Simulation summary

compound, symmetry, case, method, result
Y₄N₃, "R-3m, no. 166", spin-orbit: if heavy, r²SCAN, "resistivity at 300 K of a square wire 8 nm wide in r2SCAN, with any correction for spin-orbit coupling 42.5 μΩ cm"
NaCa2Ga2N2F, I4/mmm, spin-orbit: if heavy, r²SCAN, "resistivity at 300 K of a square wire 8 nm wide in r2SCAN, with any correction for spin-orbit coupling 21.7 μΩ cm"
ZrGeSi, Cmcm, spin-orbit: if heavy, r²SCAN, "resistivity at 300 K of a square wire 8 nm wide in r2SCAN, with any correction for spin-orbit coupling 42.7 μΩ cm"
LiTi₈C₇O₂, "P-3m1, no. 164", spin-orbit: if heavy, r²SCAN, "resistivity at 300 K of a square wire 8 nm wide in r2SCAN, with any correction for spin-orbit coupling 48.6 μΩ cm"
ScZrAl6, Fm-3m, spin-orbit: if heavy, r²SCAN, "resistivity at 300 K of a square wire 8 nm wide in r2SCAN, with any correction for spin-orbit coupling 32.3 μΩ cm"
TiZn₂Al, "P4/mmm, no. 123", spin-orbit: if heavy, r²SCAN, "resistivity at 300 K of a square wire 8 nm wide in r2SCAN, with any correction for spin-orbit coupling 25.0 μΩ cm"
CaMg, "Pm-3m, no. 221", spin-orbit: if heavy, r²SCAN, "resistivity at 300 K of a square wire 8 nm wide in r2SCAN, with any correction for spin-orbit coupling 16.8 μΩ cm; product of density and phonon-limited resistivity at 300 K 14.5 μΩ cm g/cm³"
YBeSi, "P6₃/mmc, no. 194", spin-orbit: if heavy, r²SCAN, "resistivity at 300 K of a square wire 8 nm wide in r2SCAN, with any correction for spin-orbit coupling 29.0 μΩ cm"
L12 Cu3Al, Pm-3m, spin-orbit: if heavy, r²SCAN, "resistivity at 300 K of a square wire 8 nm wide in r2SCAN, with any correction for spin-orbit coupling 12.7 μΩ cm"
Ca₂Zr₃C₂O₃, "R-3m, no. 166", spin-orbit: if heavy, r²SCAN, "resistivity at 300 K of a square wire 8 nm wide in r2SCAN, with any correction for spin-orbit coupling 28.2 μΩ cm"
CuGeAsSe, "R3m, no. 160", -, r²SCAN, "resistivity at 300 K of a square wire 8 nm wide in r2SCAN, with any correction for spin-orbit coupling 131.8 μΩ cm; Drude lifetime of the electrons at 300 K in r2SCAN, with any correction for spin-orbit coupling 35.8 fs; phonon-limited resistivity at 77 K by Ziman's formula in r2SCAN, with any correction for spin-orbit coupling 9.44 μΩ cm; plasma energy in r2SCAN, with any correction for spin-orbit coupling 1.52 eV; rise of the phonon-limited resistivity with temperature at 300 K in r2SCAN, with any correction for spin-orbit coupling 0.364 % per K; ratio of the highest to the lowest resistivity by direction 1.90"
Ti₃BeB₅, "P-62m, no. 189", spin-orbit: if heavy, r²SCAN, "resistivity at 300 K of a square wire 8 nm wide in r2SCAN, with any correction for spin-orbit coupling 20.5 μΩ cm"
Co2Al5, P63/mmc, -, r²SCAN, "resistivity at 300 K of a square wire 8 nm wide in r2SCAN, with any correction for spin-orbit coupling 58.1 μΩ cm; Drude lifetime of the electrons at 300 K in r2SCAN, with any correction for spin-orbit coupling 47.8 fs; phonon-limited resistivity at 77 K by Ziman's formula in r2SCAN, with any correction for spin-orbit coupling 1.81 μΩ cm; plasma energy in r2SCAN, with any correction for spin-orbit coupling 2.26 eV; rise of the phonon-limited resistivity with temperature at 300 K 0.403 % per K; ratio of the highest to the lowest resistivity by direction in r2SCAN, with any correction for spin-orbit coupling 2.06"
Ca₄Sc₃N₅, "Immm, no. 71", -, r²SCAN, "resistivity at 300 K of a square wire 8 nm wide in r2SCAN, with any correction for spin-orbit coupling 31.2 μΩ cm; Drude lifetime of the electrons at 300 K in r2SCAN, with any correction for spin-orbit coupling 47.7 fs; phonon-limited resistivity at 77 K by Ziman's formula in r2SCAN, with any correction for spin-orbit coupling 2.31 μΩ cm; plasma energy in r2SCAN, with any correction for spin-orbit coupling 2.20 eV; rise of the phonon-limited resistivity with temperature at 300 K in r2SCAN, with any correction for spin-orbit coupling 0.408 % per K; ratio of the highest to the lowest resistivity by direction 27.98"
Sc₃SiB₅, "P-62m, no. 189", spin-orbit: if heavy, r²SCAN, "resistivity at 300 K of a square wire 8 nm wide in r2SCAN, with any correction for spin-orbit coupling 21.0 μΩ cm"
Na₄F, "R-3m, no. 166", -, r²SCAN, "resistivity at 300 K of a square wire 8 nm wide in r2SCAN, with any correction for spin-orbit coupling 12.1 μΩ cm; Drude lifetime of the electrons at 300 K in r2SCAN, with any correction for spin-orbit coupling 52.1 fs; phonon-limited resistivity at 77 K by Ziman's formula in r2SCAN, with any correction for spin-orbit coupling 0.76 μΩ cm; plasma energy in r2SCAN, with any correction for spin-orbit coupling 4.66 eV; rise of the phonon-limited resistivity with temperature at 300 K in r2SCAN, with any correction for spin-orbit coupling 0.355 % per K; ratio of the highest to the lowest resistivity by direction 449.03"
MgZr₃C, "Pm-3m, no. 221", spin-orbit: if heavy, r²SCAN, "resistivity at 300 K of a square wire 8 nm wide in r2SCAN, with any correction for spin-orbit coupling 57.8 μΩ cm"
YNiGa2, Cmcm, spin-orbit: if heavy, r²SCAN, "resistivity at 300 K of a square wire 8 nm wide in r2SCAN, with any correction for spin-orbit coupling 25.1 μΩ cm"
Co₃Be₁₃Al₂, "I-4m2, no. 119", spin-orbit: if heavy, r²SCAN, "resistivity at 300 K of a square wire 8 nm wide in r2SCAN, with any correction for spin-orbit coupling 43.7 μΩ cm"
Mg₃B₅C, "P-62m, no. 189", -, r²SCAN, "resistivity at 300 K of a square wire 8 nm wide in r2SCAN, with any correction for spin-orbit coupling 17.6 μΩ cm; Drude lifetime of the electrons at 300 K in r2SCAN, with any correction for spin-orbit coupling 28.6 fs; phonon-limited resistivity at 77 K by Ziman's formula in r2SCAN, with any correction for spin-orbit coupling 0.09 μΩ cm; plasma energy in r2SCAN, with any correction for spin-orbit coupling 5.58 eV; rise of the phonon-limited resistivity with temperature at 300 K in r2SCAN, with any correction for spin-orbit coupling 0.678 % per K; ratio of the highest to the lowest resistivity by direction in r2SCAN, with any correction for spin-orbit coupling 2.25"
YCu₂Ge₂, "I4/mmm, no. 139", spin-orbit: if heavy, r²SCAN, "resistivity at 300 K of a square wire 8 nm wide in r2SCAN, with any correction for spin-orbit coupling 36.7 μΩ cm"
Y₆C₂O₂N, "C2/m, no. 12", -, r²SCAN, "resistivity at 300 K of a square wire 8 nm wide in r2SCAN, with any correction for spin-orbit coupling 65.2 μΩ cm; Drude lifetime of the electrons at 300 K in r2SCAN, with any correction for spin-orbit coupling 18.0 fs; phonon-limited resistivity at 77 K by Ziman's formula in r2SCAN, with any correction for spin-orbit coupling 2.67 μΩ cm; plasma energy in r2SCAN 2.79 eV; rise of the phonon-limited resistivity with temperature at 300 K in r2SCAN, with any correction for spin-orbit coupling 0.436 % per K; ratio of the highest to the lowest resistivity by direction in r2SCAN, with any correction for spin-orbit coupling 1.28"
Zr2Si, I4/mcm, spin-orbit: if heavy, r²SCAN, "resistivity at 300 K of a square wire 8 nm wide in r2SCAN, with any correction for spin-orbit coupling 19.7 μΩ cm"
Co₄Be₁₇Al₃, "I-42m, no. 121", spin-orbit: if heavy, r²SCAN, "resistivity at 300 K of a square wire 8 nm wide in r2SCAN, with any correction for spin-orbit coupling 49.7 μΩ cm"